{"formula": "Sn4SSeTe2", "sg": "Pm", "case": "with the lattice vectors of Ge4SSeTe2", "xc": "r2SCAN", "remark": "doubtful", "density of states within about 0.2 eV of the Fermi level [states/eV per atom]": 0.041}
{"formula": "Hg2O", "sg": "Pn-3m", "xc": "RPBE", "lowest optical phonon at the zone centre (negative if imaginary) [cm⁻¹]": -414.3}
{"formula": "Mn3MoO8", "sg": "P2/m", "case": "+2% equibiaxial strain in (001)", "xc": "LDA", "largest spin moment on one atom [μB]": 2.909}
{"formula": "NiI2", "case": "2D slab", "xc": "HSE06", "remark": "not the ground state", "computed band gap [eV]": 2.29}